## Ti₅Nb₅Mo₂ [No. 12]
MACE-MPA-0 (machine-learned potential) results
bulk modulus K: 143 GPa

## L12 Pt3Sn [Pm-3m], Zn substituting for Sn, 11.1% Zn
HSE12s results
electronic density of states near the Fermi level (within about 0.4 eV): 0.319 states/eV per atom

## (100)-oriented Co₂NiAl₅ surface [No. 107], 4.0 Å film
r²SCAN results
work function Φ: 4.54 eV

## Ba5Sn2Bi [Fmmm], P substituting for Bi, 1 in 4
GGA-PBEsol results
electronic density of states near the Fermi level (within about 0.4 eV): 0.601 states/eV per atom

## Sc4SbTe4 [C2/m], neutral Te vacancy (5-fold site), 27-atom cell, from the pure elements
HSE results
remark: doubtful: it includes the strain energy of another functional's geometry
formation enthalpy: 3.96 eV

## LaPt2Zn2 [I4/mmm]
GGA-PBEsol results
formation energy: -0.77 eV/atom

## Ag₄Cu₃Al [No. 160], Ag-site Au (site 1 of 4), 1 in 16
GGA-PBEsol results
ΔE_sub: -0.26 eV

## (100)-oriented CaGeO₃ perovskite surface [No. 62], 8.0 Å film
HSE results
surface energy γ: 1.18 J/m²